Calculated properties

Formula; Case; Functional; Remark; Enthalpy minus the summed enthalpies of the isolated reactants, all at 298 K [kJ/mol]
the product complex of the gas-phase ligand exchange ZnCl2 + Al(N(CH3)2)3 → Zn(N(CH3)2)Cl + Al(N(CH3)2)2Cl; singlet; ωB97M-V//ωB97X-D3(BJ); not checked against measurements; -193.3
complex of NbH₄F with SiH₃F formed when NbH₃F₂ and SiH₄ exchange ligands in the gas phase; multiplicity: singlet; PBE0-D3(BJ)//ωB97X-D3(BJ); not checked against measurements; -3.2
an intermediate of the gas-phase ligand exchange Zr(N(CH3)2)4 + AlH3 → ZrH(N(CH3)2)3 + AlH2(N(CH3)2); singlet, with both the old and the new bonds; PBE0-D3(BJ)//ωB97X-D3(BJ); not checked against measurements; -169.7
reactant complex of the gas-phase oxidative addition Ru(acac)2(CO) + SiH2Cl2 → RuH(SiHCl2)(acac)2(CO); "singlet; acac: acetylacetonate"; PW6B95-D3(BJ)//ωB97X-D3(BJ); not checked against measurements; -46.3
the reactant complex of the gas-phase insertion Pt(CH3)2(CO)2 + SiHCl → Pt(SiHClCH3)(CH3)(CO)2; singlet; PBE0-D3(BJ)//ωB97X-D3(BJ); not checked against measurements; -78.6
reactant-side complex (gas-phase ligand exchange, MoBr₄ + SiH₂I₂ → MoBr₃I + SiH₂BrI); spin triplet; PW6B95-D3(BJ)//ωB97X-D3(BJ); not checked against measurements; -22.0
an intermediate of the gas-phase oxidative addition Ru(chd)(CO)2 + PH3 → RuH(PH2)(chd)(CO)2; "singlet, with both the old and the new bonds; chd: 1,3-cyclohexadiene"; PW6B95-D3(BJ)//ωB97X-D3(BJ); not checked against measurements; -61.1
product complex of the gas-phase ligand exchange AlHF2 + AlH3 → AlH2F + AlH2F; multiplicity: singlet; r²SCAN-D4//ωB97X-D3(BJ); not checked against measurements; -190.0
reactant complex of the gas-phase abstraction Rh(EtCp)(CO)2 + F → Rh(cyclo[C(CH2CH2)CHCHCHCH])(CO)2 + HF; doublet spin state; PW6B95-D3(BJ)//ωB97X-D3(BJ); not checked against measurements; -194.4
product adduct Sb(N(CH₃)₂)2(HCOO)···HN(CH₃)₂ of the gas-phase protolysis of Sb(N(CH₃)₂)3 by HCOOH; multiplicity: singlet; PW6B95-D3(BJ)//ωB97X-D3(BJ); not checked against measurements; -81.6
reactant-side complex (gas-phase ligand exchange, WOF₄ + Al(C₂H₅)₃ → WO(C₂H₅)F₃ + Al(C₂H₅)₂F); multiplicity: singlet; PW6B95-D3(BJ)//ωB97X-D3(BJ); not checked against measurements; -43.3
reactant-side complex (gas-phase ligand exchange, TiH₂Br₂ + BH₃ → TiH₃Br + BH₂Br); multiplicity: singlet; PW6B95-D3(BJ)//ωB97X-D3(BJ); not checked against measurements; -234.7
reactant complex of the gas-phase protolysis Al(CH3CH(CH3)O)(CH3)2 + CH3SH → Al(CH3CH(CH3)O)(CH3S)(CH3) + CH4; multiplicity: singlet; PBE0-D3(BJ)//ωB97X-D3(BJ); not checked against measurements; -59.3
product complex of the gas-phase ligand exchange Cu(iPr-amd) + BCl3 → CuCl + BCl2N(C(CH3)(NCH(CH3)2))(CH(CH3)2); "singlet; iPr-amd: N,N'-diisopropylacetamidinate"; PBE0-D3(BJ)//ωB97X-D3(BJ); not checked against measurements; -293.3
the product complex of the gas-phase protolysis NiCp(NO) + CH3OH → Ni(CH3O)(NO) + CpH; singlet; PBE0-D3(BJ)//ωB97X-D3(BJ); "not checked against measurements; spin-contaminated"; 83.3
the product complex of the gas-phase ligand exchange Mo((CH3)3CN)2(N(CH3)2)2 + AlH3 → MoH((CH3)3CN)2(N(CH3)2) + AlH2(N(CH3)2); singlet; r²SCAN-D4//ωB97X-D3(BJ); not checked against measurements; -202.3